Formula, Symmetry, Functional, Remark, Cd3Hg2Se2Te3–Zn3Hg2Se2Te3 mixing energy (Cm endmembers as reference) [meV atom⁻¹]
Zn2CdHg2Se2Te3, Cm, AM05, doubtful: it includes the strain energy of another functional's geometry, 0.870